r²SCAN+rVV10 run on LaSbS in P4/nmm, No. 129, (110) surface plane finished: γ_surf = 0.8 J/m2
r2SCAN meta-GGA run on Mn4CsAsS3 in Cmcm, No. 63, (010) surface plane, another cut (remark: may be polar) finished: γ_surf = 0.4 J/m2
r2SCAN meta-GGA run on NbTiMg2O5N in P1, No. 1, (1-10) surface plane finished: γ_surf = 1.4 J/m2
r2SCAN meta-GGA run on Fe2Ta in Fd-3m, No. 227, (311) surface plane finished: γ_surf = 2.9 J/m2
r2SCAN meta-GGA run on Al3MnCa2 in C2, No. 5, (114) surface plane finished: γ_surf = 1.1 J/m2
r²SCAN+rVV10 run on Bi4In3ZnLi in P-42m, No. 111, (111) surface plane finished: γ_surf = 0.5 J/m2
r²SCAN+rVV10 run on HgSe2 in Pa-3, No. 205, (511) surface plane (remark: perhaps lowered by a distortion) finished: γ_surf = 0.3 J/m2
r2SCAN meta-GGA run on Cu4I3Br in Cm, (001) surface finished: γ_surf = 0.0 J/m2